At the r2SCAN level, K diffusing interstitially in cuprite Cu2O (space group Pn-3m, #224) (q=+1) shows a migration barrier (in all three dimensions) of 0.28 eV.